Calculated properties

* CNS₂F₅ (space group P-1): the study of doping limits (r²SCAN+rVV10, against HSE06's band edges) p-type doping limit above the valence-band top 0.87 eV
* ilmenite-type ZnGeO3 (space group R-3): the study of doping limits (r²SCAN, against HSE06's band edges) p-type doping limit above the valence-band top 1.80 eV
* silver gallium telluride (space group I-42d): the study of doping limits (r²SCAN, against HSE06's band edges) p-type doping limit above the valence-band top -0.31 eV, n-type doping limit below the conduction-band bottom 0.32 eV
* ilmenite zinc metastannate: the study of doping limits (r²SCAN, against HSE06's band edges) p-type doping limit above the valence-band top 2.04 eV, n-type doping limit below the conduction-band bottom -0.63 eV
* NaVO2F2 (space group P21): the study of doping limits (r²SCAN, against HSE06's band edges) p-type doping limit above the valence-band top 2.27 eV
* Ti₂Sn₃O₁₀ (space group Cmm2): the study of doping limits (r²SCAN, against HSE06's band edges) p-type doping limit above the valence-band top 1.43 eV, n-type doping limit below the conduction-band bottom -0.13 eV
* Al₂CS (space group P-3m1): the study of doping limits (r²SCAN+rVV10, against HSE06's band edges) p-type doping limit above the valence-band top 0.62 eV, n-type doping limit below the conduction-band bottom 0.32 eV, higher doping limit 0.62 eV
* Mg2HgCdS4 (space group Pc): the study of doping limits (r²SCAN+rVV10, against HSE06's band edges) p-type doping limit above the valence-band top 0.45 eV, n-type doping limit below the conduction-band bottom 0.09 eV, lower doping limit 0.09 eV
* indium monotelluride (space group R3m): the study of doping limits (r²SCAN+rVV10, against HSE06's band edges) p-type doping limit above the valence-band top -0.97 eV
* Cs₂Zn₃SnP₄ (space group Ibam): the study of doping limits (r²SCAN, against HSE06's band edges) p-type doping limit above the valence-band top 0.21 eV, n-type doping limit below the conduction-band bottom 0.15 eV
* Li2Ge2O5 (space group Ccc2): the study of doping limits (r²SCAN, against HSE06's band edges) p-type doping limit above the valence-band top 2.11 eV
* ZnBeTe₂ (space group I-42d): the study of doping limits (r²SCAN+rVV10, against HSE06's band edges) p-type doping limit above the valence-band top -0.75 eV, n-type doping limit below the conduction-band bottom 0.91 eV
* rhombohedral tin telluride: the study of doping limits (r²SCAN+rVV10, against HSE06's band edges) p-type doping limit above the valence-band top -0.83 eV, n-type doping limit below the conduction-band bottom 0.36 eV
* TiSnO₄ (space group I4₁md): the study of doping limits (r²SCAN, against HSE06's band edges) p-type doping limit above the valence-band top 1.21 eV, n-type doping limit below the conduction-band bottom -0.26 eV
* molybdenum sulfide selenide (space group P-3m1): the study of doping limits (r²SCAN+rVV10, against HSE06's band edges) p-type doping limit above the valence-band top -0.99 eV
* CuCd2InS4 (space group I-4): the study of doping limits (r²SCAN+rVV10, against HSE06's band edges) p-type doping limit above the valence-band top 0.48 eV, n-type doping limit below the conduction-band bottom 0.10 eV